## hydroxylated monoclinic HfO2(001), with 7.6 bridging OH per nm², F atom (bonded to N; one of 3 alike) of intact adsorbed NF3, coverage 0.95 per nm²
r2SCAN ΔSCF on r2SCAN+rVV10 geometries results
remark: not checked against measurements; at best metastable, as a reacted form is lower
F 1s binding-energy shift excluding final-state relaxation, relative to F bound to N in gaseous NF3: 0.62 eV

## β-Si3N4(0001) with 6.0 NH2 and 6.0 NH per nm², F atom (bonded to Cl; accepting an H bond from N; one of 3 alike) of intact adsorbed ClF3, coverage 0.67 per nm²
r2SCAN ΔSCF on r2SCAN+rVV10 geometries results
remark: not checked against measurements; at best metastable, as a reacted form is lower
initial-state contribution to the F 1s XPS shift relative to F bonded to Cl in the isolated ClF3 molecule, averaged over 3 such atoms: -3.22 eV